DFT results

We ran DFT (LDA) on a nanosheet of SnSiS2Se2 (biaxial in-plane strain ε = +3%) and found that its total energy per atom referenced to zero strain is 20.93 meV/atom and its avg. in-plane σ_2D (tension > 0) is 2.839 N/m.